## Cu6Cd6Al5GeS18 (P1)
r²SCANh results
net magnetic moment μ: 0.0 Bohr magnetons per atom

## Ni8GaAl (R-3m)
DFT-r2SCAN results
mass per unit volume: 8.60 g/cm^3
energy above the convex hull of competing phases: 13 meV/atom
atomisation energy per atom: 4.63 eV per atom
DOS at the Fermi level: 0.73 per eV per atom

## CuAuBi3 (P21/m)
r²SCAN+rVV10 results
bulk modulus B: 67 GPa

## Hf2Ta6B6C5 (P-6m2)
DFT-r2SCAN results
heat of formation: -0.7 eV per atom

## TlSr2MoReTcO12 (C2/c)
DFT-HSE06 results
calculated Eg^dir: 1.98 eV

## Hf2Nb3Si4 (Pnma)
DFT-r2SCAN results
mass per unit volume: 8.41 g/cm^3
energy above the convex hull of competing phases: 8 meV/atom
atomisation energy per atom: 6.49 eV per atom
DOS at the Fermi level: 0.36 per eV per atom

## BaIr4Al5 (P4/nmm)
r²SCAN+rVV10 results
bulk modulus B: 70 GPa

## Cs2CuInBi2 (Ibam)
DFT-PBEsol results
mass per unit volume: 6.69 g/cm^3
energy above the convex hull of competing phases: 122 meV/atom
DOS at the Fermi level: 0.21 per eV per atom

## (111) L21 Ni2HfGa surface, no spin
DFT-r2SCAN results
surface energy γ: 2.1 J/m^2

## Sm4Re3Al5 (P21/m), no spin
DFT-r2SCAN results
mass per unit volume: 8.96 g/cm^3
DOS at the Fermi level: 0.66 per eV per atom

## ZnGa2GeAs4 (I-42m)
DFT-HSE06 results
volume per atom: 23 A^3/atom

## (11-20) Hf9Mo4P surface (P63/mmc)
DFT-r2SCAN results
E_vac − EF: 3.4 eV

## L12 TiPt3 (Pm-3m)
DFT-r2SCAN results
bulk modulus B: 259 GPa

## Er4Ir7Ge6 (Im-3m)
DFT-r2SCAN results
volume per atom: 17 A^3/atom

## Y2Mo3O12 (C2/c)
DFT-HSE06 results
calculated Eg^dir: 4.68 eV

## half-Heusler YAuSn (F-43m)
DFT-r2SCAN results
calculated electronic band gap: 0.1 eV

## Sc7Ga(AsO4)8 (I-42m), neutral O vacancy
DFT-r2SCAN results
change in net spin moment caused by a single vacancy: 0.00 μB

## AcHf2N3 (P-3m1)
DFT-r2SCAN results
γ (most stable face and termination): 1.26 J/m^2
work function of the most stable termination of the lowest-energy surface: 3.10 eV

## (112) Ba5Sn3O surface (I4/mcm)
r²SCAN+rVV10 results
surface energy γ: 0.5 J/m^2

## MgZnSiO4 (Imma)
DFT-r2SCAN results
mass per unit volume: 4.54 g/cm^3
energy above the convex hull of competing phases: 72 meV/atom
atomisation energy per atom: 5.34 eV per atom

## CaTi2O5 (Pnma)
DFT-HSE06 results
heat of formation: -3.3 eV per atom

## LuScTi4Ni8Pd10 (P4/mmm), neutral Ti vacancy, Ti-rich
DFT-r2SCAN results
energy of formation: 4.1 eV

## (010) Sc2GaTe surface (Cmcm)
the study of adsorption in HSE06 (starting from r²SCAN's structures) results
hybrid-DFT (HSE06) adsorption energy for *O: 0.34 eV

## BaLa9Al2N8 (P4mm)
DFT-r2SCAN results
bulk modulus B: 83 GPa